ordered Si0.5Sn0.5 (#164), uniaxial strain ∥ [11-20]: -2% / HSE06 (remark: doubtful) / theoretical band gap 0.7 eV
ordered Ta0.5Nb0.5Pd3 (#11), pressure: 2 GPa / PBEsol / theoretical band gap 0.0 eV
Cu4Fe3 (#146) / HSE12 / theoretical band gap 0.0 eV
PdNbSi (#62) / r2SCAN / theoretical band gap 0.0 eV